Simulation summary

| Compound | Space group | Case | Method | Remark | Result |
|---|---|---|---|---|---|
| orthorhombic CuPd2Ta(001) surface | Pmmn | - | DFT-r2SCAN | on (001), with the saddle 0.13 eV below the gas | dissociative adsorption barrier of gas-phase H2O (r2SCAN) 0.00 eV |
| orthorhombic Mn2N3Na(001) surface | Cmc21 | - | DFT-r2SCAN | on the N side of (001), O next to Na, H to N | dissociative adsorption barrier of gas-phase H2O (r2SCAN) 0.54 eV |
| hcp Sc(0001) surface | - | - | DFT-r2SCAN | on (0001), with the saddle 0.66 eV below the gas | dissociative adsorption barrier of gas-phase H2O (r2SCAN) 0.00 eV |
| orthorhombic Fe5Ni3(221) surface | Cmmm | - | DFT-r2SCAN | on (221), with the saddle 0.01 eV below the gas | dissociative adsorption barrier of gas-phase H2O (r2SCAN) 0.00 eV |
| tetragonal Cu3SbSe4(112) surface | I-42m | - | DFT-r2SCAN | on the Cu3Sb side of (112), O next to Sb, H to Se | dissociative adsorption barrier of gas-phase H2O (r2SCAN) 0.98 eV; r2SCAN H2O* dissociation barrier 1.27 eV; transition-state (TS) energy for H2O splitting at the r2SCAN level 0.98 eV |
| orthorhombic Co2Er3Ga9(001) surface | Immm | - | DFT-r2SCAN | on (001), with the saddle 0.53 eV below the gas | dissociative adsorption barrier of gas-phase H2O (r2SCAN) 0.00 eV |
| Ti3W2Re3 | Immm | (001) surface | DFT-r2SCAN | on the first side of (001), with the saddle 0.48 eV below the gas | dissociative adsorption barrier of gas-phase H2O (r2SCAN) 0.00 eV |
| tetragonal SnTa8(001) surface | I4/mmm | - | DFT-r2SCAN | on (001), with the saddle 0.81 eV below the gas | dissociative adsorption barrier of gas-phase H2O (r2SCAN) 0.00 eV |